Zr6CuAu2 in Fmmm, (1 1 3) face by DFT-PBEsol -> surface energy 1.86 J/m2
Hf5O9S in P21/c by DFT-r2SCAN -> net moment 0.00 μB/atom
KY2CuSe4 in Cmcm, (1 3 0) face by r²SCAN+rVV10 -> ionization energy 4.52 eV
Li3Sb2(PO4)3 in P21/c, Mg on Li's site by the study of a defect in HSE06 (on r²SCAN's structures) -> defect's acceptor level by HSE06, above the valence-band top 3.96 eV, defect's deepest level by HSE06, from the nearer band edge 1.14 eV, dopant donor level below the conduction-band bottom, by HSE06 1.14 eV
Pt2ZrAl in P63/mmc, (10-13) face by DFT-PBEsol -> surface energy 2.04 J/m2
CsCl-type TaMo by DFT-r2SCAN -> shear modulus 81 GPa, Young's modulus 218 GPa
Cu3Rh2IrO6 in C2/m by DFT-r2SCAN -> computed band gap 0.82 eV
PbB2O4 in R3c, (01-12) surface by DFT-r2SCAN -> surface energy 0.26 J/m2